Computed values

| crystal | space group | system | method | remark | result | observed |
|---|---|---|---|---|---|---|
| Sn2CuPd2Au | P3m1 | under uniaxial strain of +1% in the [1-100] direction | r2SCAN | - | volume per atom 17.0 Å³/atom | - |
| Ti2WZr2C5 | R3m | 25% unlike-species pairs, R3m ordering | PBEsol | - | near-Fermi-level density of states (DOS, window half-width ≈ 0.4 eV) 0.258 states/eV per atom; energy relative to the R-3m ordering with 0% unlike pairs 5.188 meV/atom | - |
| AlCuAg2Se4 | I-4 | under uniaxial strain of +1.2% in the [001] direction | r2SCAN | - | lattice constant a 5.799 Å; length of lattice vector c 11.31 Å; volumetric mass density 5.432 g/cm3; mean nearest-neighbour distance 2.439 Å; minimum first-shell distance around Ag 2.598 Å; longest Ag–neighbour distance in the first coordination sphere 2.603 Å | - |
| Sn2ZnBeAs4 | I-4 | - | PBEsol | - | ΔEf -0.15 eV atom⁻¹ | - |
| MoTiZr2S8 | P-3m1 | - | PBEsol+DMFT | - | calculated energy band gap 0.00 eV | - |
| TiNb3S4Se4 | P3m1 | at 1.5 GPa | r2SCAN+D3(BJ) | doubtful | net magnetic moment μ 0.21 μB per atom | - |
| CuCoIrW | F-43m | - | PBEsol+DMFT | - | largest local d moment surviving at long times in the paramagnet 0.670 Bohr magnetons; maximum instantaneous local moment of a d shell 1.544 Bohr magnetons; ratio of the quasiparticle effective mass to the band mass 1.793 | - |
| MgAu4Ca5 | P4/mmm | uniaxial [001] strain of +2.4%, laterally clamped | HSE06 | - | near-Fermi-level density of states (DOS, window half-width ≈ 0.2 eV) 0.485 states/eV per atom | - |
| Ti2Fe3Co2 | Cm | - | PBEsol | doubtful | mean distance between the titanium site and the 8 closest atoms 2.499 Å | - |
| Pt2TiS6 | R-3 | - | r2SCAN+D3(BJ) | - | CBM effective mass 1.44 m_0 | - |
| VIrSe4 | C2/m | - | rev-vdW-DF2 | - | net magnetic moment μ 0.15 μB per atom | - |
| Mn3Ru4Zn | R-3m | - | r2SCAN | doubtful | net magnetic moment μ 1.04 μB per atom | - |
| Sn3Ge2Si | P3m1 | - | rMS-RPBEl | doubtful: it includes the strain energy of another functional's geometry | ΔEf 0.14 eV atom⁻¹ | - |
| C4H6I2N2Zn | Cmcm | at 4 GPa | RS-DDH | - | calculated direct band gap 5.766 eV | - |
| calomel (mercurous chloride) | - | - | r2SCAN+D3(BJ) | - | hole effective mass (harmonic mean over directions) 1.228 m_0 | - |
| AgCo3Ca2 | R-3m | - | LDA | - | ΔEf 0.05 eV atom⁻¹ | - |
| C14H20CuF12N2O2 | P2/c | at 1.5 GPa | TASK | - | highest spin moment of any atom 0.578 Bohr magnetons | - |
| Rb3N | Pm-3m | - | LDA | - | c44 3.21 GPa; Voigt-Reuss-Hill Poisson ratio ν_VRH 0.388; isotropic aggregate VP 2.429 km/s; transverse elastic wave velocity in the polycrystal 1.039 km/s; Debye temperature from elastic wave velocities 97.63 K | - |
| PbGe14Si | P3m1 | - | PBEsol | - | volume per atom 23.7 Å³/atom | - |
| NaAgTa2N4 | C2 | C2 order | optPBE-vdW | doubtful: it includes the strain energy of another functional's geometry | energy per atom referenced to the I-4 atomic arrangement 3.057 meV/atom | - |
| PtNi3La4O10 | P-1 | - | r2SCAN | - | calculated energy band gap 0.66 eV | - |
| Rh3Li2NaS6 | R-3 | under uniaxial strain of +1.6% in the [0001] direction | HSE06 | - | hole effective mass (harmonic mean over directions) 1.507 m_0; E_strained − E_unstrained 1.069 meV/atom; uniaxial stress (+ tensile, − compressive) 1.305 GPa | - |
| Rh5Hf | Cmmm | (001)-plane biaxial strain: +0.5% | r2SCAN | - | lattice constant a 3.888 Å; lattice constant b 11.80 Å; length of lattice vector c 3.849 Å; volumetric mass density 13.04 g/cm3; mean nearest-neighbour distance 2.706 Å; minimum first-shell distance around Hf 2.735 Å | - |
| WTa2B6 | R-3m | under uniaxial strain of -1% in the [11-20] direction | r2SCAN | - | near-Fermi-level density of states (DOS, window half-width ≈ 0.2 eV) 0.337 states/eV per atom; E_strained − E_unstrained 1.525 meV/atom; uniaxial stress (+ tensile, − compressive) -5.233 GPa | - |
| Ru2LaGeSi | I4mm | (001)-plane biaxial strain: +2.25% | r2SCAN | - | lattice constant a 4.362 Å; length of lattice vector c 9.884 Å; volumetric mass density 7.802 g/cm3; mean nearest-neighbour distance 2.586 Å; minimum first-shell distance around Ru 2.398 Å; longest Ru–neighbour distance in the first coordination sphere 2.472 Å | - |
| Al7P2AsSb4 | R3m | - | HSE12s | - | calculated energy band gap 1.00 eV | - |
| monoclinic aluminum niobate | C2/m | under uniaxial strain of +1.6% in the [010] direction | PBE0@PBE | - | calculated direct band gap 6.442 eV | - |
| cobalt (Co) | Pm-3n | - | PBEsol | - | net magnetic moment μ 1.68 μB per atom | Co (phase not stated): saturation moment per atom 1.72 μB (at absolute zero) |
| Sn2CaTe3 | P-3m1 | +2% biaxial (0001) strain at constant perpendicular cell length | LDA | - | calculated direct band gap 0.481 eV | - |
| Nb3As2 | P4/m | - | SevenNet-l3i5 (machine-learned potential) | - | volume per atom 17.7 Å³/atom | - |
| SnY4AsS2 | P2/m | - | WC | - | volume per atom 23.5 Å³/atom | - |
| Ti2AlC MAX phase | P63/mmc | +4.5% biaxial strain in the (10-10) plane | vdW-DF-C09 | - | near-Fermi-level density of states (DOS, window half-width ≈ 0.2 eV) 0.374 states/eV per atom | - |